Compound, System, Theory, Minimum bond length from adsorbed-species hydrogen to surface cobalt [Å]
atomic H adsorbed on Al/Co-terminated CoAl(110) precovered with 3.3 I per nm², 0.91 nm² cell, rev-vdW-DF2, 1.70